Calculated properties

Q: What does GAM give for a neutral missing cobalt atom (16-fold site) in cubic ZrCo5 in F-43m, no. 216 (cell size N_atoms = 24)?
A: The density of states within about 0.4 eV of the Fermi energy is 1.399 states/eV per atom, the spin polarization near the Fermi level is -70.44 %, the total magnetic moment per cell is 27.64 μB and the maximum spin magnetic moment on a single atom is 1.869 μB.

Q: What does DFT (r2SCAN) give for a neutral magnesium-on-aluminum antisite (site 2 of 3) in tetragonal ordered Mg0.5Zn1.5LaAl2 in P-4m2, no. 115 (cell size N_atoms = 30)?
A: The density of states within about 0.4 eV of the Fermi energy is 0.327 states/eV per atom.

Q: What does DFT (PBEsol) give for palladium replacing ruthenium (14-fold site) in orthorhombic Ru3AuAl4 in Pmmm, no. 47 (1 of 12 replaced)?
A: The density of states within about 0.4 eV of the Fermi energy is 0.242 states/eV per atom.

Q: What does hybrid DFT (HSE06) give for Ca substituting for Hf in Co2HfSi2 in I4/mmm (1 in 5)?
A: The density of states within about 0.4 eV of the Fermi energy is 0.268 states/eV per atom.

Q: What does AM05 give for lutetium replacing yttrium in hexagonal Y2CuAs2 in P63/mmc, no. 194 (1 of 12 replaced)?
A: The density of states within about 0.4 eV of the Fermi energy is 0.315 states/eV per atom.

Q: What does HSE06+D3(BJ) give for monoclinic HfSeTe in Cm, no. 8?
A: The density of states within about 0.4 eV of the Fermi energy is 0.109 states/eV per atom.

Q: What does hybrid DFT (HSE06) give for gallium replacing silicon (next to 3 Co, 3 Mo, 1 Ru and 3 Si) in trigonal Mo3RuCo2Si3 in P3m1, no. 156 (1 of 12 replaced) (remark: doubtful: the cells may differ in a second way, such as a distortion that only some of them made, so their differences needn't come from the stated change)?
A: The density of states within about 0.4 eV of the Fermi energy is 0.315 states/eV per atom.

Task: estimate the hybrid DFT (HSE06) result for orthorhombic Ti3NTe in Cmcm, no. 63.
Answer: density of states within about 0.4 eV of the Fermi energy 0.532 states/eV per atom

Q: What does vdW-DF give for a neutral Bi vacancy in Ge2BiGaTe5 in R3m (36-atom cell) (remark: doubtful)?
A: The density of states within about 0.4 eV of the Fermi energy is 0.448 states/eV per atom.

Task: estimate the DFT (LDA) result for Sn substituting for Ti in Ti2AlC MAX phase in P63/mmc (1 in 16).
Answer: density of states within about 0.4 eV of the Fermi energy 0.396 states/eV per atom

Task: estimate the DFT (r2SCAN) result for a neutral Ni vacancy (next to 6 Fe, 2 Mn, 3 Ni and 1 Pd) in Mn2Fe4PdNi5 in P2/m (24-atom cell) (remark: doubtful: it relaxed to a cell whose proportions differ from the given one's by over 8%).
Answer: density of states within about 0.4 eV of the Fermi energy 0.630 states/eV per atom, spin polarization near the Fermi level -52.91 %, total magnetic moment per cell 47.04 μB and maximum spin magnetic moment on a single atom 3.837 μB

Task: estimate the HSE03 result for lanthanum replacing titanium (15-fold site) in hexagonal Ti5Sn3 in P63/mcm, no. 193 (1 of 20 replaced).
Answer: density of states within about 0.4 eV of the Fermi energy 0.631 states/eV per atom